Computed values

formula & system & method & remark & 300 K Seebeck coefficient when doped to 1e+21 carriers per cubic centimeter [μV/K] \\
\hline
epsilon-InSe & free holes & r2SCAN + spin-orbit coupling & The undoped crystal's own electrons and holes change the coefficient by 10 μV/K or more up to 10¹⁸ per cm³ at 900 K, and the second set's often at heavier doping and lower temperature too. Those values hang on the gap, and on giving electrons and holes the same relaxation time. r2SCAN usually makes a gap too narrow. HSE06 gives these bands a gap of 1.13 eV & 24 \\